First-principles data

Within r²SCAN, Ti5Au2Si2 [Cmce] is found to have an average QTAIM atomic volume of Ti of 10.8 Å³, an average QTAIM atomic volume of Au of 26.6 Å³ and an average QTAIM atomic volume of Si of 20.3 Å³.
Within r²SCAN, MgCd<sub>2</sub>UO<sub>6</sub> [No. 14] is found to have an average QTAIM atomic volume of Mg of 4.7 Å³, an average QTAIM atomic volume of Cd of 14.2 Å³, an average QTAIM atomic volume of U of 13.7 Å³ and an average QTAIM atomic volume of O of 13.0 Å³.
Within r²SCAN, Pd<sub>2</sub>Au<sub>2</sub>In [No. 12] is found to have an average QTAIM atomic volume of Pd of 16.3 Å³, an average QTAIM atomic volume of Au of 18.5 Å³ and an average QTAIM atomic volume of In of 14.7 Å³.
CuPdGaO4 [Imma] was studied in r2SCAN+U, where its average QTAIM atomic volume of Cu equals 12.7 Å³, its average QTAIM atomic volume of Pd equals 11.3 Å³, its average QTAIM atomic volume of Ga equals 7.0 Å³ and its average QTAIM atomic volume of O equals 11.2 Å³.
Within r²SCAN, VW<sub>2</sub>B<sub>4</sub> [No. 71] is found to have an average QTAIM atomic volume of V of 8.2 Å³, an average QTAIM atomic volume of W of 12.8 Å³ and an average QTAIM atomic volume of B of 7.8 Å³.
AgAu<sub>2</sub>GeSe<sub>4</sub> [No. 23] was studied in r2SCAN+rVV10, where its average QTAIM atomic volume of Ag equals 20.4 Å³, its average QTAIM atomic volume of Au equals 24.8 Å³, its average QTAIM atomic volume of Ge equals 14.7 Å³ and its average QTAIM atomic volume of Se equals 26.2 Å³.
Pd<sub>5</sub>GeAs [No. 123] was studied in r²SCAN, where its average QTAIM atomic volume of Pd equals 16.0 Å³, its average QTAIM atomic volume of Ge equals 14.1 Å³ and its average QTAIM atomic volume of As equals 14.4 Å³.
Within r²SCAN, Mo<sub>3</sub>Se<sub>3</sub>I [No. 148] is found to have an average QTAIM atomic volume of Mo of 14.2 Å³, an average QTAIM atomic volume of Se of 27.8 Å³ and an average QTAIM atomic volume of I of 37.1 Å³.
Within r²SCAN, CaLa<sub>7</sub> [No. 225] is found to have an average QTAIM atomic volume of Ca of 18.5 Å³ and an average QTAIM atomic volume of La of 40.2 Å³.
YPt<sub>3</sub>P [No. 99] was studied in r²SCAN, where its average QTAIM atomic volume of Y equals 14.2 Å³, its average QTAIM atomic volume of Pt equals 19.8 Å³ and its average QTAIM atomic volume of P equals 13.1 Å³.
Within r2SCAN+rVV10, AgAl<sub>2</sub>Se<sub>4</sub> [No. 82] is found to have an average QTAIM atomic volume of Ag of 21.9 Å³, an average QTAIM atomic volume of Al of 6.3 Å³ and an average QTAIM atomic volume of Se of 35.2 Å³.
Within r²SCAN, La2Cu4Zn5 [Fmmm] is found to have an average QTAIM atomic volume of La of 22.4 Å³, an average QTAIM atomic volume of Cu of 16.4 Å³ and an average QTAIM atomic volume of Zn of 16.6 Å³.